{"compound": "tetragonal ordered Zr0.75Ti0.25O2", "space_group": "I-42m", "method": "DFT-r2SCAN", "V/N [Å3/atom]": 11.1}
{"compound": "tetragonal CuAg3Al9", "space_group": "I4mm", "method": "r²SCAN+rVV10", "ω_p (maximum over directions) [eV]": 8.09, "plasma frequency anisotropy (ω_p,max − ω_p,min) [eV]": 3.76}
{"compound": "tetragonal Cs3ZnH5", "space_group": "I4/mcm", "method": "r²SCAN+rVV10", "ΔH_f [eV/atom]": -0.35}
{"compound": "tetragonal Ba2ZnH2", "space_group": "I4/mmm", "method": "r²SCAN+rVV10", "spectral width of the transparent region above the lowest plasmon frequency [eV]": 0.00, "spectral bandwidth of optical hyperbolicity [eV]": 0.12, "C* (CIE L*C*h)": 15, "CIELAB L*": 50, "colour coordinate a*": 15, "b* value": -1}